Computed values

Compound  Symmetry  Theory  Result  measured
HoSb (holmium monoantimonide)  Fm-3m, cubic  DFT-PBEsol  calculated density 8.274 g/cc; average nearest-neighbor distance 3.064 Å; a 6.128 Å; mean distance between the antimony site and the 6 closest atoms 3.064 Å  a = 6.13 Å (NaCl type)
GaN  P63/mmc  DFT-PBE  calculated density 5.946 g/cc; average nearest-neighbor distance 1.920 Å; a 3.326 Å; c-axis length 4.883 Å; mean distance between the gallium site and the 5 closest atoms 2.129 Å  GaN (wurtzite, P63mc): density 6.15 g/cm³